Simulation summary

In3O2Sr9 (space group P-3m1) by r2SCAN+rVV10 → r2SCAN+rVV10 work of adhesion Wad with Mg(0001) 1.30 J m⁻², γ_int with Mg(0001) (r²SCAN+rVV10) 0.11 J m⁻², wetting ratio with the magnesium (0001) surface calculated using r2SCAN with the rVV10 van der Waals correction 0.92
Cu2OTi2Y2 (space group I4/mmm), partner: Mg(0001) by r2SCAN+rVV10 → r2SCAN+rVV10 work of adhesion Wad with Mg(0001) 1.30 J m⁻², wetting ratio with the magnesium (0001) surface calculated using r2SCAN with the rVV10 van der Waals correction 0.91, γ_int with Mg(0001) (r²SCAN+rVV10) 0.65 J m⁻²
Co2Si2Y (space group I4/mmm), partner: Mg(0001), face: (1 1 0) by r2SCAN+rVV10 → r2SCAN+rVV10 work of adhesion Wad with Mg(0001) 3.19 J m⁻², wetting ratio with the magnesium (0001) surface calculated using r2SCAN with the rVV10 van der Waals correction 2.25
C2Te3Y5 (space group P63/mmc), partner: Mg(0001) by r2SCAN+rVV10 → r2SCAN+rVV10 work of adhesion Wad with Mg(0001) 1.56 J m⁻²
D022 vanadium trialuminide, partner: Mg(0001) by r2SCAN+rVV10 → r2SCAN+rVV10 work of adhesion Wad with Mg(0001) 1.82 J m⁻², wetting ratio with the magnesium (0001) surface calculated using r2SCAN with the rVV10 van der Waals correction 1.29, γ_int with Mg(0001) (r²SCAN+rVV10) 0.79 J m⁻²